At the B2GP-PLYP-D3(BJ)//ωB97X-D3(BJ) level, gaseous GeH3(OH) (name: hydroxygermane) (remark: not checked against measurements; the ion is at best metastable) shows an electron affinity (adiabatic) of -0.78 eV and a negative-ion vertical detachment energy of 0.65 eV.
According to PBE0-D3(BJ)//ωB97X-D3(BJ), gaseous SnH2(NH2)2 (name: diamidodihydridotin) (remark: not checked against measurements; the ion is at best metastable) has an electron affinity (adiabatic) of -0.17 eV and a negative-ion vertical detachment energy of 1.08 eV.
At the B2GP-PLYP-D3(BJ)//ωB97X-D3(BJ) level, gaseous hmds (name: bis(trimethylsilyl)aminyl radical) shows an electron affinity (adiabatic) of 2.62 eV.
According to CCSD(T)//ωB97X-D3(BJ), gaseous TeO3 (name: tellurium trioxide) has an electron affinity (adiabatic) of 3.68 eV.
At the PBE0-D3(BJ)//ωB97X-D3(BJ) level, gaseous SiMe(OEt) (name: ethoxo(methyl)silicon) (remark: not checked against measurements; more diffuse functions might bind the anion more; the ion is at best metastable) shows an electron affinity (adiabatic) of 0.22 eV and a negative-ion vertical detachment energy of 0.34 eV.
According to B2GP-PLYP-D3(BJ)//ωB97X-D3(BJ), gaseous tBuI (name: tert-butyl iodide) (remark: not checked against measurements) has an adiabatic electron affinity EA_ad (anion fragments into a weakly bound complex) of 0.85 eV and an E(neutral) − E(anion) at the optimised anion geometry (weakly bound fragments) of 3.11 eV.
At the r2SCAN-D4//ωB97X-D3(BJ) level, gaseous SiCpF (name: (cyclopentadienyl)fluorosilicon) (remark: not checked against measurements; the ion is at best metastable) shows an electron affinity (adiabatic, anion rearranged) of 0.27 eV and a VDE of the anion after isomerisation of 1.05 eV.
At the r2SCAN-D4//ωB97X-D3(BJ) level, gaseous SiHF2Cl (name: chlorodifluorosilane) (remark: this method's mean absolute error is over its lab check's limit; the ion is at best metastable) shows an electron affinity (adiabatic) of 0.01 eV.
According to ωB97M-V//ωB97X-D3(BJ), gaseous H (name: hydrogen atom) (remark: not checked against measurements) has an electron affinity (adiabatic) of 0.76 eV.
At the PBE0-D3(BJ)//ωB97X-D3(BJ) level, gaseous RuMe2 (name: dimethylruthenium) (remark: not checked against measurements; a ground state's spin is unsure) shows an electron affinity (adiabatic) of 0.81 eV and a negative-ion vertical detachment energy of 1.51 eV.
At the ωB97M-V//ωB97X-D3(BJ) level, gaseous CF2SO2OH (remark: not checked against measurements) shows an electron affinity (adiabatic) of 2.60 eV.
According to r2SCAN-D4//ωB97X-D3(BJ), gaseous BCl2(NEt2) (name: dichloro(diethylamino)borane) (remark: not checked against measurements; the ion is at best metastable; a dipole-bound anion wouldn't show in this basis) has an electron affinity (adiabatic) of -0.50 eV.
According to ωB97M-V//ωB97X-D3(BJ), gaseous C7H4N (SMILES N#Cc1cc[c]cc1) (remark: not checked against measurements) has an electron affinity (adiabatic) of 1.82 eV.
According to ωB97M-V//ωB97X-D3(BJ), gaseous InEt (name: ethylindium) (remark: not checked against measurements; more diffuse functions might bind the anion more) has an electron affinity (adiabatic) of 0.16 eV and a negative-ion vertical detachment energy of 0.15 eV.
According to PBE0-D3(BJ)//ωB97X-D3(BJ), gaseous ZnS (name: zinc monosulfide) (remark: this method's mean absolute error is over its lab check's limit) has an electron affinity (adiabatic) of 2.38 eV.
At the CCSD(T)//ωB97X-D3(BJ) level, gaseous GeH3(SH) (name: (sulfanyl)germane) (remark: not checked against measurements; the ion is at best metastable) shows an electron affinity (adiabatic) of -0.20 eV and a negative-ion vertical detachment energy of 1.39 eV.
At the ωB97M-V//ωB97X-D3(BJ) level, gaseous Sn(CH2tBu)Cl2 (name: dichloro(neopentyl)tin) (remark: not checked against measurements) shows an electron affinity (adiabatic) of 3.08 eV.
At the ωB97M-V//ωB97X-D3(BJ) level, gaseous GaCl2(CO) (name: carbonyldichlorogallium) (remark: not checked against measurements) shows an adiabatic electron affinity EA_ad (anion fragments into a weakly bound complex) of 3.08 eV.
According to PBE0-D3(BJ)//ωB97X-D3(BJ), gaseous AlMe2(CH2SiMe3) (name: dimethyl(trimethylsilylmethyl)aluminium) (remark: not checked against measurements; the ion is at best metastable) has an electron affinity (adiabatic) of 0.12 eV and a negative-ion vertical detachment energy of 0.83 eV.
According to ωB97M-V//ωB97X-D3(BJ), gaseous Si(OMe)2(StBu) (name: (tert-butanethiolato)dimethoxosilicon) (remark: not checked against measurements) has an electron affinity (adiabatic) of 1.87 eV.
At the ωB97M-V//ωB97X-D3(BJ) level, gaseous SiH2(PMe3) (name: dihydrido(trimethylphosphine)silicon) (remark: not checked against measurements; the ion is at best metastable; a dipole-bound anion wouldn't show in this basis) shows an adiabatic electron affinity EA_ad (anion fragments into a weakly bound complex) of -0.38 eV.
At the B2GP-PLYP-D3(BJ)//ωB97X-D3(BJ) level, gaseous SnMe3F (name: fluorotrimethyltin) (remark: not checked against measurements; the ion is at best metastable; a dipole-bound anion wouldn't show in this basis) shows an electron affinity (adiabatic) of -0.24 eV.
At the r2SCAN-D4//ωB97X-D3(BJ) level, gaseous ZnMe(OEt) (name: ethoxo(methyl)zinc) (remark: not checked against measurements; the ion is at best metastable) shows an electron affinity (adiabatic) of -0.04 eV and a negative-ion vertical detachment energy of 0.85 eV.
According to PBE0-D3(BJ)//ωB97X-D3(BJ), gaseous AsI2 (name: arsenic diiodide) (remark: not checked against measurements; a ground state's spin is unsure) has an electron affinity (adiabatic) of 1.98 eV.